Simulation summary

Hg4SSeTe2 [I-42m], +1.2% uniaxial strain along [110]
functional: HSE06
E(ε) − E(0): 0.506 meV per atom
uniaxial stress (tension positive): 0.526 GPa

Cd₃HgS₂Se₂ [R3m, no. 160]
functional: HSE06
atomic volume: 27.3 A^3/atom